First-principles data

According to HISS, V_O defect in the interface region of a-HfO$_{2}$ on a-In$_{3}$GaZn$_{2}$O$_{8}$ (interface 1, depth 1.7 Å into a-In$_{3}$GaZn$_{2}$O$_{8}$, CN(Ga) = 1, CN(In) = 2, CN(Zn) = 1) (remark: one site in one model; shallow levels aren't counted; a nearby site is lower; a lower state of another sort isn't counted; a lower structure may be missing) has a stable charge state at the VBM of amorphous In$_{3}$GaZn$_{2}$O$_{8}$ of 2 e and a stable defect charge for the Fermi level at the bottom of the conduction band of amorphous In$_{3}$GaZn$_{2}$O$_{8}$ of 0.00 e.

At the HISS level, W substituting for In near the a-Al$_{2}$O$_{3}$/a-In$_{3}$GaZn$_{2}$O$_{8}$ interface (distance from interface 1 into the amorphous In$_{3}$GaZn$_{2}$O$_{8}$: 6.5 Å) (remark: one site in one model; shallow levels aren't counted) shows a stable charge state at the VBM of amorphous In$_{3}$GaZn$_{2}$O$_{8}$ of 3 e and a stable defect charge for the Fermi level at the bottom of the conduction band of amorphous In$_{3}$GaZn$_{2}$O$_{8}$ of 2 e.